First-principles data

Crystal & Space group & Case & Method & Formation energy with Fermi level in mid gap [eV] \\
\hline
Ag2CdO4 & I41/a & interstitial O, in equilibrium with the phases into which the crystal would decompose & r2SCAN with HSE06 band edges & 1.88 \\